Computed values

We ran SG4 on a (001) slab of Ba1 S3 Te1 (space group Pnma, no. 62) (5.5 Å thick film) (remark: doubtful: it includes the strain energy of another functional's geometry) and found that its surface formation energy is 0.23 J/m^2.
We ran r²SCAN+SOC on the (001) surface of B19 VPt (space group Pmma) (9.5 Å film) (remark: doubtful: it includes the strain energy of another functional's geometry) and found that its surface formation energy is 2.17 J/m^2.
We ran DFT-LDA on a (100) slab of Ce1 Ge2 Rh2 (space group I4/mmm, no. 139) (4.1 Å thick film) (remark: doubtful: it includes the strain energy of another functional's geometry) and found that its surface formation energy is 1.69 J/m^2.
We ran DFT-LDA on a (100) slab of P1 Sb2 Y3 (space group I4/mmm, no. 139) (8.4 Å thick film) (remark: doubtful: it includes the strain energy of another functional's geometry) and found that its surface formation energy is 1.24 J/m^2.